[PBE+D4] rhombohedral InSbSe3 in R3m: B0 = 39 GPa
[PBEsol] orthorhombic iron tetraboride in Pnnm: DOS within ~0.2 eV of EF = 0.368 states/eV per atom